With r2SCAN+rVV10, we obtain for C2H7O2N3 (space group P-1) a formation energy of -0.2 eV atom⁻¹.

Calculations on Cr3 In1 Mg2 S8 (space group R-3m) with r²SCAN yield a formation energy of -1.2 eV atom⁻¹.

With r²SCAN, we obtain for Np1 O8 P2 Rb1 (space group P-3) a formation energy of -2.7 eV atom⁻¹.

With r2SCAN+rVV10, we obtain for Ba2 Cu2 Ga1 (space group R-3m) a formation energy of -0.2 eV atom⁻¹.

Calculations on C10H11FINO2 (space group P-1) with r2SCAN+rVV10 yield a formation energy of -0.3 eV atom⁻¹.

Calculations on Ba3 In2 Ir1 (space group C2/c) with r²SCAN yield a formation energy of -0.4 eV atom⁻¹.

Calculations on Ag1 B1 S2 (space group P21) with r²SCAN yield a formation energy of -0.3 eV atom⁻¹.

With r2SCAN+rVV10, we obtain for Cs4KCuSb2 (space group R-3m) a formation energy of -0.5 eV atom⁻¹.

With r2SCAN+rVV10, we obtain for BaYAuSe3 (space group Pnma) a formation energy of -1.7 eV atom⁻¹.

With r²SCAN, we obtain for C1 Mo1 Si2 V1 Y2 (space group Cm) a formation energy of -0.7 eV atom⁻¹.

Calculations on C1 La2 S1 (space group R-3m) with r²SCAN yield a formation energy of -1.3 eV atom⁻¹.

With r2SCAN+rVV10, we obtain for In2GeSe (space group I-42d) a formation energy of -0.3 eV atom⁻¹.

With r2SCAN+rVV10, we obtain for C14H19NO5 (space group P-1) a formation energy of -0.3 eV atom⁻¹.

With r²SCAN, we obtain for Na2CO3 (space group P63/mmc) a formation energy of -1.9 eV atom⁻¹. When Na2CO3 (C2/m) is measured, the formation enthalpy is -1131 kJ/mol (298 K).

With r²SCAN, we obtain for Gd5C6Cl3 (space group C2/m) a formation energy of -1.1 eV atom⁻¹.

With r2SCAN+rVV10, we obtain for C14H11EuN2O11 (space group P-1) a formation energy of -0.8 eV atom⁻¹.

With r²SCAN, we obtain for SrZn3 (space group Cmcm) a formation energy of -0.2 eV atom⁻¹.

Calculations on Cu1 Ni6 Zn3 (space group P21/m) with r²SCAN yield a formation energy of -0.1 eV atom⁻¹.

With r2SCAN+U, we obtain for Ba2 Ce1 Ni1 O5 (space group Cmc21) a formation energy of -2.8 eV atom⁻¹.

With r2SCAN+rVV10, we obtain for Cs2 Cu2 Hf1 Te4 (space group C222) a formation energy of -0.9 eV atom⁻¹.

Calculations on In3 Ru1 (space group P42/mnm) with r²SCAN yield a formation energy of -0.2 eV atom⁻¹.

With r²SCAN, we obtain for Hg1 Mg1 S4 Sn1 (space group Imma) a formation energy of -0.8 eV atom⁻¹.

With r²SCAN, we obtain for Al7 Au4 Sr3 (space group C2/m) a formation energy of -0.6 eV atom⁻¹.

Calculations on Eu1 F1 K1 O4 S1 (space group P-1) with r²SCAN yield a formation energy of -2.5 eV atom⁻¹.